| compound | space group | system | method | remark | result | lab value |
|---|---|---|---|---|---|---|
| Al₂In₃Sb₂As₃ | #160 | +2% uniaxial strain along [1-100] | r2SCAN0+SOC | - | theoretical direct gap Eg,dir 0.833 eV; strain energy Es 3.200 meV atom⁻¹; uniaxial normal stress (compression negative) 1.824 GPa | - |
| B₃AlP₃As | #38 | at 4.5 GPa | HSE12 | - | theoretical direct gap Eg,dir 0.956 eV | - |
| Ba₄H₄At₃Br | #107 | - | HSE06 | - | theoretical direct gap Eg,dir 3.768 eV | - |
| Mg2GeSiAs4 | I-4 | - | AK13 | - | theoretical direct gap Eg,dir 2.154 eV | - |
| LaSi₂NbO₈ | #119 | - | HSE06 | - | theoretical direct gap Eg,dir 3.888 eV | - |
| AgCu2AsSe4 | I-42m | - | HSE06 | doubtful | theoretical direct gap Eg,dir 0.594 eV | - |
| PbSr₄S₅ | #87 | - | HSE06 | - | theoretical direct gap Eg,dir 3.047 eV | - |
| NbTaSnO₆ | #8 | +1% biaxial strain in the (001) plane, other dimensions held | HSE06 | doubtful: a control may not isolate what it is meant to, or may not be quite as described | theoretical direct gap Eg,dir 3.892 eV | - |
| Zn₂SrBaO₂S₂ | #156 | - | PBEsol | - | theoretical direct gap Eg,dir 2.443 eV | - |
| SnHfO₄ | #119 | - | M11 | - | theoretical direct gap Eg,dir 11.12 eV | - |
| SrGeP2O8 | C2/m | -0.5% uniaxial strain along [010] | r²SCAN | - | theoretical direct gap Eg,dir 5.477 eV | - |
| hexagonal gallium mononitride | - | - | LDA (VWN) | - | theoretical direct gap Eg,dir 1.909 eV | band gap = 3.4 eV (bulk) |
| fluorite-type barium difluoride | - | -3% biaxial strain in the (001) plane, other dimensions held | PBEsol | - | theoretical direct gap Eg,dir 7.207 eV | unstrained BaF2 (fluorite, Fm-3m): smallest direct gap = 11.0 eV (single crystal, Γ15-Γ1 interband transition, above exciton peak, reflection spectra) |
| Cu2InAlO4 | P2/m | - | r²SCAN | - | theoretical direct gap Eg,dir 1.511 eV | - |
| Ga₅SbAs₄ | #82 | - | optB88-vdW | doubtful: the gap is so narrow that the bands may be crossed or inverted | theoretical direct gap Eg,dir 0.112 eV | - |
| HgCd₄Se₅ | #160 | at 2 GPa | r²SCAN | - | theoretical direct gap Eg,dir 0.554 eV | - |